Computed values

DFT (r2SCAN) gives FeCoAl2 in Pmma a Fe 3d contribution to N(E_F) in states per eV per Fe atom of 1.13, a Co 3d contribution to N(E_F) in states per eV per Co atom of 0.36 and an Al 3p contribution to N(E_F) in states per eV per Al atom of 0.11.
hybrid DFT (HSE06) gives C13H11N3O3 in Pc, #7 a calculated band gap of 2.1 eV.
DFT (r2SCAN) gives LiTiTe2 in P-3m1 a net spin moment of 0.2 μ_B/atom.
DFT (r2SCAN) predicts that ordered In0.25Ga0.5Al0.25 in Pmmm, #47 has a 400–700 nm absorption cross section per volume of a sphere in water in the small-particle limit of 3.6 μm²/μm³ and a 700–1350 nm absorption cross section per volume of a sphere in water in the small-particle limit of 0.88 μm²/μm³.